First-principles data

Task: estimate the DFT-r2SCAN result for Ce<sub>4</sub>ZrO<sub>10</sub> (R-3m, #166).
Answer: E<sub>f</sub> -3.69 eV atom⁻¹

Task: estimate the r²SCAN+rVV10 result for Pb<sub>3</sub>Bi<sub>2</sub>Te<sub>2</sub>Se<sub>4</sub> (R-3m, #166).
Answer: E<sub>f</sub> -0.52 eV atom⁻¹

Task: estimate the r²SCAN+U result for CaCu<sub>3</sub>Ga<sub>2</sub>Ta<sub>2</sub>O<sub>12</sub> (Pn-3, #201).
Answer: E<sub>f</sub> -2.28 eV atom⁻¹

Task: estimate the DFT-r2SCAN result for Mg<sub>6</sub>PtAu (R-3m, #166).
Answer: E<sub>f</sub> -0.44 eV atom⁻¹

Task: estimate the DFT-r2SCAN result for Ac<sub>4</sub>Tc<sub>6</sub>O<sub>19</sub> (I23, #197).
Answer: E<sub>f</sub> -2.49 eV atom⁻¹

Q: What does r²SCAN+rVV10 give for K<sub>2</sub>BaNpTe<sub>4</sub> (P2/m, #10)?
A: The E<sub>f</sub> is -1.43 eV atom⁻¹.

Q: What does r²SCAN+U give for K<sub>2</sub>CaCu<sub>6</sub>O<sub>2</sub>(AsO<sub>4</sub>)<sub>4</sub> (C2, #5)?
A: The E<sub>f</sub> is -1.49 eV atom⁻¹.

Task: estimate the DFT-r2SCAN result for RbCdAsO<sub>4</sub> (R-3, #148).
Answer: E<sub>f</sub> -1.63 eV atom⁻¹

Q: What does r²SCAN+rVV10 give for Ag<sub>6</sub>TaNbS<sub>8</sub> (P-4m2, #115)?
A: The E<sub>f</sub> is -0.51 eV atom⁻¹.

Task: estimate the r²SCAN+rVV10 result for PtH<sub>2</sub>I<sub>6</sub> (C2/c, #15).
Answer: E<sub>f</sub> -0.07 eV atom⁻¹

Task: estimate the r²SCAN+U result for Li4MnOF5 (C2/m).
Answer: E<sub>f</sub> -2.89 eV atom⁻¹

Q: What does DFT-r2SCAN give for VPt<sub>12</sub>Ga<sub>3</sub> (P4/mmm, #123)?
A: The E<sub>f</sub> is -0.49 eV atom⁻¹.